Calculated properties

We ran RPBE on Al self-interstitial diffusion along a grain boundary in CsCl-type RhAl (Σ3 symmetric tilt, plane (112), axis [11̄0]) (remark: not checked against measurements) and found that its segregation energy from the same defect in bulk RhAl (negative if bound) is -2.46 eV.